First-principles data

rev-vdW-DF2 predicts that Ti(NH2)F3 adsorbed on N/Ti-terminated TiN(100) has a shortest Ti–N bond length between adsorbate and surface of 1.89 Å, a shortest bond from adsorbate Ti to surface Ti of 2.91 Å, a shortest F–Ti bond length between adsorbate and surface of 2.14 Å, a shortest N–Ti bond length between adsorbate and surface of 2.21 Å, a r(Ti–F) within the adsorbate of 1.95 Å and a r(Ti–N) within the adsorbate of 2.06 Å.